When Cd2Fe7MnTa2 (space group Pm, #6) is calculated with r2SCAN, the density of states within about 0.4 eV of the Fermi level is 0.695 states/eV per atom, the spin polarisation near the Fermi level is -14.07 % and the largest spin moment on one atom is 2.204 μB. When a neutral vacant Na site (Va_Na) in TlNaO2 (space group P63/mmc, #194) (32-site supercell) is calculated with r2SCAN, the mean outward shift of the defect site's first shell of neighbours is 0.114 Å and the largest shift of a host atom is 0.114 Å. When a Ga-on-Al substitution (Ga_Al) in AlMgNO (space group Pca21, #29) (6.25% Ga substitution) is calculated with r²SCAN+D4, the calculated widest gap near the Fermi level is 3.535 eV and the calculated gap between filled and empty levels is 3.535 eV. We ran HSE06 on a Bi-on-Se substitution (Bi_Se) (site 2 of 2) in Al2Cu2Se3Te (space group C2, #5) (1 out of 12) and found that its substitution energy is 2.9 eV.